According to GGA-PBEsol, Pt3NiGeSi3 in Pm has a shortest Ni nearest-neighbour distance of 2.352 Å and a d_max from Ni to its first coordination shell of 2.901 Å. At the DFT-LDA level, trigonal Lu2Bi2AsCl in P3m1, no. 156 (at 4 GPa) shows a density of states within about 0.4 eV of the Fermi energy of 0.608 states/eV per atom.